When B on Ta's site in amorphous Ta4N (mean over sites) is calculated with RPBE on r²SCAN geometries (remark: not checked against measurements; a learned potential made the glass; some hops differ from the host atom's; sites were chosen for an easy hop of the host's atom), the binding energy to a neighbouring Ta vacancy (positive if they attract) is -0.53 eV and the activation energy of the vacancy hop relative to Ta's own (barrier difference less binding) is 0.79 eV.